We ran ωB97M-V//ωB97X-D3(BJ) on gaseous NFBr2 (name: dibromofluoroamine) and found that its Br 4p share of the extra electron's orbital in the much stretched anion is 93 %, its N 2p share of the extra electron's orbital in the much stretched anion is 5 % and its root-mean-square radius of the extra electron's orbital in the much stretched anion is 1.5 Å.